Calculated properties

HfSnO4 in Cmmm (uniaxially strained by +0.5% along [001]) was studied in PET-OMat-S (machine-learned potential) (remark: without LO-TO splitting), where its highest optical phonon frequency at Γ equals 735 cm-1.
BaSr2Ta3O9 in Cmmm was studied in MACE-MPA-0 (machine-learned potential) (remark: without LO-TO splitting), where its highest optical phonon frequency at Γ equals 593 cm-1.
In2GaSb3 in P3m1 was studied in PBEsol (remark: without LO-TO splitting), where its highest optical phonon frequency at Γ equals 206 cm-1.
Ge3Si in P2/m was studied in PET-OMat-S (machine-learned potential) (remark: without LO-TO splitting), where its highest optical phonon frequency at Γ equals 439 cm-1.
rock-salt TaC in Fm-3m (-2.4% biaxial strain in the (001) plane) was studied in r2SCAN (remark: without LO-TO splitting), where its highest optical phonon frequency at Γ equals 618 cm-1.
Cu2AuAl in Fm-3m was studied in PBE (remark: without LO-TO splitting), where its highest optical phonon frequency at Γ equals 223 cm-1.
Ir2Au2Ga3Al3 in Pm was studied in PET-MAD-S 1.6 (machine-learned potential) (remark: without LO-TO splitting), where its highest optical phonon frequency at Γ equals 350 cm-1.
Within PBE, B2 AuZn in Pm-3m (remark: without LO-TO splitting) is found to have a highest optical phonon frequency at Γ of 131 cm-1.